First-principles data

InGaZnO4 in a low-density amorphous state at 5.53 g/cm³, O atom (bonded to 1 In and 2 Ga; 3.04 Å from the defect) at an O vacancy holding two H (charge 0; as two H on metals; the missing O was bonded to 2 In and 2 Zn; nearest metals In at 2.0 Å, Zn at 2.2 Å, In at 2.3 Å, Zn at 2.5 Å and Zn at 3.5 Å)
functional: r2SCAN meta-GGA
remark: not checked against measurements; a learned potential made the glass; with the core hole its sign may differ
initial-state O 1s binding-energy shift (relative to its element's mean in the defect-free film): 0.44 eV
initial-state O 1s binding-energy shift (relative to the same atom without the defect): -0.02 eV